Calculated properties

We ran r2SCAN meta-GGA on an O atom (bonded to 1 In, 1 Ga and 2 Zn; 3.78 Å from the defect) at an O vacancy (charge 0; the missing O was bonded to 1 In and 2 Ga; nearest metals Ga at 1.7 Å, In at 2.0 Å, Ga at 2.1 Å, Ga at 3.0 Å and Zn at 3.3 Å) in amorphous InGaZnO₄ generated with a cooling rate of 270 K/ps (remark: such values missed their lab check; a learned potential made the glass) and found that its electric quadrupole coupling constant C_Q of the O-17 nucleus is 3.14 MHz and its EFG asymmetry parameter η is 0.85. When an O atom (bonded to 1 In and 2 Ga; 2.84 Å from the defect) at interstitial H (charge -1; as H on metal; nearest metals Zn at 1.7 Å, In at 2.0 Å, Ga at 2.5 Å, Zn at 3.0 Å and In at 3.1 Å) in amorphous In-Ga-Zn oxide (In:Ga:Zn = 4:2:3) is calculated with LAK on r2SCAN geometries (remark: such values missed their lab check; a learned potential made the glass; usually not the lowest form at this charge; includes a lasting rearrangement of the glass), the electric quadrupole coupling constant C_Q of the O-17 nucleus is 4.78 MHz. When an O atom (bonded to 4 In; 3.84 Å from the defect) at an O vacancy (charge +2; the missing O was bonded to 2 In and 1 Ga; nearest metals In at 2.0 Å, In at 2.2 Å, Ga at 2.3 Å, In at 3.6 Å and Zn at 3.8 Å) in amorphous In-Ga-Zn-O (In:Ga:Zn = 10:1:1) is calculated with LAK on r2SCAN geometries (remark: such values missed their lab check; a learned potential made the glass; includes a lasting rearrangement of the glass), the electric quadrupole coupling constant C_Q of the O-17 nucleus is 1.54 MHz.